DFT results

Q: What does transition-state theory on optB88-vdW//r²SCAN+rVV10 give for the reaction MoOCl4 → MoCl4* + O* on Ru (0001), bare (surface cell area 1.01 nm², p = 10 Pa) (remark: r2SCAN+rVV10 missed its lab check on sticking probabilities; a higher saddle may lie on the way; a lower path may exist; a lower, reacted state exists; with estimated vibrations)?
A: The base-10 logarithm of the per-site net rate in s⁻¹ at 150 °C, assuming no competing reactions is 4.2, the base-10 logarithm of the per-site net rate in s⁻¹ at 250 °C, assuming no competing reactions is 4.2, the base-10 logarithm of the per-site net rate in s⁻¹ at 350 °C, assuming no competing reactions is 4.1 and the base-10 logarithm of the per-site net rate in s⁻¹ at 450 °C, assuming no competing reactions is 4.1.

Q: What does transition-state theory on r²SCAN+rVV10 give for the reaction MoO2(acac)2 → C10H13MoO6* + H* (by C-H scission, on the surface's metal atoms; MoO2(acac)2 = bis(acetylacetonato)dioxomolybdenum) at a full inhibitor layer of butanethiol (bound by BuSH → C4H9S* + ½ H2; 5.6 per nm²) on TiN(100) (clean surface) (surface cell area 1.78 nm², p = 10 Pa) (remark: not checked against measurements; from a constrained structure, not a true saddle; the reference layer relaxed to a lower form; with estimated vibrations)?
A: The log10 γ (γ = reaction probability per collision) at 250 °C is -42.5.